Simulation summary

- AuCa₂P (Fm-3m): DFT (PBEsol) (remark: doubtful: the gap is so narrow that the bands may be inverted) electron effective mass m* 0.14 m0
- gamma-Mg₂GeO₄, [001] axis strained by +3%, remaining dimensions unchanged: BLYP E_strain 6.944 meV atom⁻¹, longitudinal stress in uniaxial tension (+) or compression (−) 6.735 GPa
- Hg₄MgS₃Te₂ (I-4m2): r2SCANh calculated smallest direct gap 0.647 eV
- Ge2P2Te5 (P-3m1): rVV10 (remark: without LO-TO splitting) maximum zone-center phonon frequency (no LO-TO splitting) 243 1/cm
- Si₅CGe₄ (I-4m2), sheared by +1.2% between the [110] and [001] axes: DFT (r2SCAN) mean nearest-neighbor separation 2.274 Å, shortest Si–neighbor distance in the first coordination shell 2.101 Å, maximum first-shell bond length around silicon 2.361 Å
- PdAlSrGe₂ (I-4m2): PET-MAD-S 1.6 (machine-learned potential) minimum optical phonon frequency ω_min at the Γ point (imaginary modes negative) -45.19 1/cm
- Mg₃BeSe₄ (R3m): PET-OMat-S (machine-learned potential) formation energy from the elements -1.07 eV/atom
- GaZn₂Ti₃ (P4/mmm), (001) plane strained biaxially by +1.5%: r2SCAN+SOC density of electronic states g(E) within roughly 0.2 eV on either side of the Fermi level 0.906 states/eV per atom, E_strain 2.306 meV atom⁻¹, average in-plane normal stress (+ tensile, − compressive) 1.347 GPa
- Ba4N2HBr (R-3m), +0.75% biaxial strain in the (0001) plane: r2SCANh+SOC calculated smallest direct gap 1.979 eV
- Sn₃N₄ (Pnma): PET-MAD-S 1.6+D3(BJ) (machine-learned potential) (remark: without LO-TO splitting) maximum zone-center phonon frequency (no LO-TO splitting) 756 1/cm
- AgZnCaSi₂ (I-4m2): DFT (PBEsol) basal-plane ρλ 18.54 10⁻¹⁶ Ω m², c-axis resistivity–mean free path product 20.63 10⁻¹⁶ Ω m², Poisson's ratio (Hill) 0.253, speed of sound (longitudinal, polycrystalline) 5.507 km/s, transverse wave speed cT in a polycrystalline solid 3.168 km/s, Debye temperature from elastic constants 400.2 K
- CsRb2At3 (P-3m1), +1% biaxial strain in the (0001) plane: DFT (r2SCAN) cell volume per atom 57.6 Å3/atom
- PbFe₃Si₂ (P-6m2): r2SCAN+rVV10 magnetic moment per atom 1.16 μ_B/atom
- RuCoCaGe₂ (I-4m2): DFT (PBEsol) C33 164.4 GPa, C44 56.57 GPa, Poisson's ratio (Hill) 0.283, speed of sound (longitudinal, polycrystalline) 5.246 km/s, transverse wave speed cT in a polycrystalline solid 2.884 km/s, Debye temperature from elastic constants 373.9 K
- InCdMoF₆ (P312): WC highest spin moment of any atom 2.441 μ_B
- AgCu₃Cl₄ (I-42m): TASK calculated smallest direct gap 1.527 eV